| Crystal | Symmetry | Method | Remark | Result | expt. |
|---|---|---|---|---|---|
| sodium bismuth copper telluride (NaBi2CuTe4) | #160 | r²SCANh | - | mean atomic volume 31.3 Å³/atom | - |
| zinc beryllium selenide (ZnBe2Se3) | #160 | r²SCAN+rVV10 | - | net spin moment 0.00 μ_B/atom | - |
| monoclinic gallium(III) selenide | - | Boltzmann equation in r²SCAN | - | off-diagonal fraction κ_OD/κ_L at 300 K (BTE, r2SCAN) 1.59 %; lattice thermal conductivity anisotropy ratio κ_max/κ_min at 300 K (BTE, r2SCAN) 1.45; lattice thermal conductivity along the least conductive direction at 300 K (BTE, r2SCAN) 4.43 W m-1 K-1; mean relative phonon linewidth at 300 K (BTE, r2SCAN) 0.98 %; directionally averaged lattice thermal conductivity κ_L at 300 K from the r2SCAN phonon BTE 5.26 W m-1 K-1 | Ga2Se3 (sphalerite, F-43m): thermal conductivity 0.51 W/(m K) (300 K, lattice part) |
| BaC2O5 (barium pyrocarbonate) | #15 | HSE | without LO-TO splitting | ω_max(Γ) 1727 cm^-1 | - |
| Li-Cd compound LiCd3 | #221 | LDA | - | net spin moment 0.00 μ_B/atom | - |
| strontium copper oxide (SrCu2O3) | #65 | r²SCAN+U with independent particles and r²SCAN+U's gap, where absorption reaches 1 per μm | by direct transitions alone, 0.44 eV above the indirect gap | absorption onset (α = 1 μm⁻¹) 1.97 eV | - |
| MoB2Te4 | #187 | HSE | - | calculated band-gap energy 1.35 eV | - |
| CdZnInOF5 | #65 | DD-r²SCANH with spin-orbit coupling | - | minimum direct energy gap less the fundamental gap with the dielectric-dependent hybrid DD-r²SCANH 0.60 eV | - |